- monoclinic Ti3Cs4S14 in C2/c: DFT (LDA) calculated widest gap near the Fermi level 1.164 eV, calculated gap between filled and empty levels 1.164 eV
- tetragonal ZnMg2O3 in P4/mmm, Bi(Zn) defect, on 1 of 8 sublattice sites: DFT-HSE06 calculated widest gap near the Fermi level 2.420 eV, calculated gap between filled and empty levels 0.000 eV
- CuAsO4 in I-4: DFT-HSE06 calculated widest gap near the Fermi level 2.973 eV, calculated gap between filled and empty levels 2.348 eV
- monoclinic LuLa3O6 in Pm, neutral V(La) defect (site 2 of 3), 30-atom host supercell: DD-r²SCANH (remark: doubtful) calculated widest gap near the Fermi level 2.649 eV, net spin moment of the cell 3 μB
- orthorhombic CdCs2S2 in Ibam, Cl(S) defect, on 1 of 12 sublattice sites: HISS calculated widest gap near the Fermi level 1.846 eV, calculated gap between filled and empty levels 1.131 eV, net spin moment of the cell 1 μB, largest spin moment on one atom 0.180 μB
- monoclinic GaCdAgTe3 in Cm: DFT-HSE06 calculated widest gap near the Fermi level 0.704 eV, calculated gap between filled and empty levels 0.704 eV
- monoclinic Sn4PbTe5 in C2/m, neutral V(Sn) defect (site 1 of 2), 30-atom host supercell: DFT-HSE06 calculated widest gap near the Fermi level 0.597 eV, calculated gap between filled and empty levels 0.000 eV
- orthorhombic InCuSrS3 in Cmcm: r²SCAN+D4 calculated widest gap near the Fermi level 0.894 eV, calculated gap between filled and empty levels 0.894 eV